a (100)-oriented In5Nb2 surface [P4/mbm, #127] (slab thickness = 5.0 Å) was studied in r2SCAN+D3(BJ), where its vacuum work function equals 4.5 eV.

Palladium replacing molybdenum (PdMo) (site 2 of 2) in β-magnesium molybdate (1/4 substitution) was studied in r2SCAN+rVV10, where its theoretical energy of the lowest unoccupied state relative to the highest occupied state equals 0.797 eV.